Computed values

| crystal | case | theory | remark | peak cross-section of the O K-edge absorption (the only peak) [Mb] |
|---|---|---|---|---|
| amorphous InGaZnO4 (cooled at 3 K/ps) | O atom (neighbours Ga at 1.85 Å (which has 4 O), Zn at 2.03 Å (4 O), Zn at 2.07 Å (4 O), Zn at 2.09 Å (4 O)), defect-free, quenched sample 4, 1 eV broadening, energy scale calibrated to ZnO's measured peak | LAK with a full core hole on r²SCAN geometries | not checked against measurements; a learned potential made the glass | 1.24 |